Q: What does transition-state theory on rev-vdW-DF2//r2SCAN+rVV10 give for the reaction Ga-O-H* + HfCl4 → Ga-O-HfCl3* + HCl (next cycle's ligand exchange; following O-H* + GaMe3 → O-GaMe2* + CH4 and then O-GaMe2* + H2O → O-GaMe(OH)* + CH4 and then O-GaMe(OH)* + H2O → O-Ga(OH)2* + CH4; the grafted Ga is bonded to one O and one OH of the surface) on α-cristobalite SiO<sub>2</sub>(101) with 4.9 Q3 silanols (single Si-OH) per nm² (1.63 nm² surface cell) (remark: r2SCAN+rVV10 missed its lab check on barriers; the products lie above the transition state)?
A: The log10(k/s⁻¹) from the adsorbed state at 100 °C is 1.5, the log10(k/s⁻¹) from the adsorbed state at 200 °C is 4.0, the log10(k/s⁻¹) from the adsorbed state at 300 °C is 5.6 and the log10(k/s⁻¹) from the adsorbed state at 400 °C is 6.8.

Task: estimate the transition-state theory on r2SCAN+rVV10 result for the reaction AsH2C(CH3)3(g) → AsHC(CH3)3* + H* (dissociative adsorption) at the two atoms of one dimer (bare Si and bare Si) on unpassivated, adsorbate-free Si(001) surface, 2×1 (2.36 nm² surface cell) (remark: this method missed its lab check on barriers).
Answer: log10(k/s⁻¹) from the adsorbed state at 400 °C 9.2, log10(k/s⁻¹) from the adsorbed state at 600 °C 10.0, log10(k/s⁻¹) from the adsorbed state at 800 °C 10.6 and log10(k/s⁻¹) from the adsorbed state at 1000 °C 11.0

Q: What does transition-state theory on r2SCAN+rVV10 give for the reaction Si2H6(g) → SiH3* + SiH3* (dissociative adsorption) at the two atoms of one dimer (bare Si and bare Si) on H-terminated Si(001)-(2×1) apart from the reaction site, with one subsurface Ge atom directly below the reaction site (2.36 nm² surface cell) (remark: this method missed its lab check on barriers)?
A: The log10(k/s⁻¹) from the adsorbed state at 800 °C is 10.1 and the log10(k/s⁻¹) from the adsorbed state at 1000 °C is 10.4.

Task: estimate the transition-state theory on r2SCAN+rVV10 result for the reaction F* + SiF3* → SiF4 (ligand's removal by a reducing agent's fragment; following SiF4 → SiF3* + F*; the grafted Si is bonded to three Mo of the surface) on clean molybdenum (110) surface (1.12 nm² surface cell) (remark: not checked against measurements; a higher saddle may lie on the way; the products lie above the transition state).
Answer: log₁₀ of the first-order rate constant for barrier crossing at 100 °C, in s⁻¹ 2.3, log₁₀ of the first-order rate constant for barrier crossing at 200 °C, in s⁻¹ 4.4, log₁₀ of the first-order rate constant for barrier crossing at 300 °C, in s⁻¹ 5.7 and log₁₀ of the first-order rate constant for barrier crossing at 400 °C, in s⁻¹ 6.7

Task: estimate the transition-state theory on RPBE//r2SCAN+rVV10 result for the reaction SiH2* → SiH* + H* (decomposition of an adsorbed fragment; the group's H moves to a surface Ge atom that is two bonds from its site) bridging the two atoms of one dimer (Ge and Ge) on otherwise uncovered germanium (001) surface with 2×1 periodicity (2.56 nm² surface cell) (remark: r2SCAN+rVV10 missed its lab check on barriers).
Answer: log₁₀ of the first-order rate constant for barrier crossing at 300 °C, in s⁻¹ 2.5, log₁₀ of the first-order rate constant for barrier crossing at 400 °C, in s⁻¹ 4.0 and log₁₀ of the first-order rate constant for barrier crossing at 500 °C, in s⁻¹ 5.2

Task: estimate the transition-state theory on rev-vdW-DF2//r2SCAN+rVV10 result for the reaction SiH3* + H* → SiH2* + H2(g) (elimination from an adsorbed fragment; the group's H leaves with the other site's H, and its Si atom bonds to that site) at two neighbouring atoms of a step's edge (C-SiH3 and C-H) on otherwise H-covered 4H-SiC(0001) with bilayer steps (2.62 nm² cell) (remark: not checked against measurements).
Answer: base-10 logarithm of the rate constant (s⁻¹) at 1100 °C, with the start of the path as the reference state 2.0, base-10 logarithm of the rate constant (s⁻¹) at 1350 °C, with the start of the path as the reference state 3.8 and base-10 logarithm of the rate constant (s⁻¹) at 1600 °C, with the start of the path as the reference state 5.2

Task: estimate the transition-state theory on rev-vdW-DF2//r2SCAN+rVV10 result for the etch step *AlF + HF(g) → *AlF-F + H (on 1 O) (HF splitting its H-F bond) on a-Al<sub>2</sub>O<sub>3</sub> (7.2 F/nm²) (at a site with one Al that starts bonded to F at 1.78, O at 1.80, O at 1.88, O at 1.88 and O at 1.88 Å, 1.11 nm² cell) (remark: not checked against measurements; a lower path may exist; a surface atom is also pulled from its site; one patch of a glass that a learned potential made; one site of one small amorphous model; the surface is metastable, as it has a lower form).
Answer: log10(k/s⁻¹) for barrier crossing from the adsorbed state at 25 °C 6.5, log10(k/s⁻¹) for barrier crossing from the adsorbed state at 250 °C 9.4 and log10(k/s⁻¹) for barrier crossing from the adsorbed state at 600 °C 10.9

Task: estimate the transition-state theory on rev-vdW-DF2//r2SCAN+rVV10 result for the reaction O-Hf(C5H5)(NMe2)2* + O3 → O-Hf(NMe2)2(C5H5O3)* (oxidant's insertion; following O-H* + HfCp(NMe2)3 → O-Hf(C5H5)(NMe2)2* + HNMe2; the grafted Hf is bonded to two O of the surface) on hydroxylated monoclinic HfO2(-111), with 2.3 terminal OH and 2.3 bridging OH per nm² (1.31 nm² cell) (remark: not checked against measurements; a barrierless path may exist; one determinant describes ozone poorly).
Answer: log10(k/s⁻¹) from the adsorbed state at 300 °C 9.4 and log10(k/s⁻¹) from the adsorbed state at 400 °C 9.7